1. freestanding ZrO₂ membrane with (011) faces and 8 cation layers, derived from the polar oIII polymorph (Pca2_1), polar axis [001], HF-covered surfaces (3 HF/38 Å² each): r²SCAN on r²SCAN+rVV10 geometries (remark: not checked against measurements; includes the effect of the field from its faces' net charge; rough, as the bare film leaves this phase) energy change from the bare film (per HF taken up, negative if favorable) -1.653 eV
2. a free-standing (011) film of 8 cation layers cut from polar orthorhombic (Pca21) Hf0.5Zr0.5O2, polar axis c, Hf and Zr in alternate planes, with 1 × (O replaced by 2 Cl) on each face per 37 Å² cell, faces named by its polarization as cut: LDA on r²SCAN+rVV10 geometries (remark: not checked against measurements; the film left that phase as it relaxed, and what it became depends on the search; rough, as the bare film leaves this phase) energy change from the bare film (per O replaced by 2 Cl, taking up HCl and giving off H2O, negative if favorable) -1.780 eV
3. free-standing rhombohedral (R3) HfO₂(111) slab with 5 cation layers, indexed on a 5.1 × 5.1 × 5.1 Å cell, with 1 × (OH⁻ added on the positive face and H⁺ added on the negative face) per 44 Å² cell, faces named by its polarization as cut: LDA on r²SCAN+rVV10 geometries (remark: not checked against measurements; the film left that phase as it relaxed, and what it became depends on the search; rough, as the bare film leaves this phase) energy change from the bare film (per pair of charges put on the faces, taking up H2O, negative if favorable) -2.718 eV